compound	case	method	N height above the topmost atoms of the clean surface [Å]	minimum N–Si interatomic distance [Å]	minimum N–Co interatomic distance [Å]	partial charge on N from Bader analysis [e]
subsurface N interstitial in CoSi(100) (Co/Si termination)	1.3 N atoms/nm², lowest-energy site 2.15–4.3 Å below the surface	rev-vdW-DF2	-2.84	1.73	1.84	-1.81